[LDA] Ca4Se3S in Pm-3m (remark: doubtful: it includes the strain energy of another functional's geometry): energy of mixing from CaS and CaSe in the Fm-3m structure = 11.87 meV/atom